TiSi(210) slab with one Ge atom substituted at the Ti site 3.1 Å below its Si/Ti-terminated surface, axes b < c < a, Ge relaxes off the site by r²SCAN+rVV10 on rescaled rev-vdW-DF2 geometries (remark: the same calculation in rev-vdW-DF2 missed its lab check on pure metals) => formation energy of substitutional Ge on the Ti site (referenced to the elemental solids) 3.76 eV, seg. energy (ref. like site at depth 5.1 Å, negative favors this site) -0.79 eV
3C-SiC (F-43m), nearest-neighbor B(Si)–N(C) pair, 3C polytype, charge 0, C3v symmetry by RPBE at r²SCAN's lattice => average distance between the defect B atom and 3 neighboring C atoms 1.664 angstrom, average distance between the defect N atom and 3 neighboring Si atoms 1.823 angstrom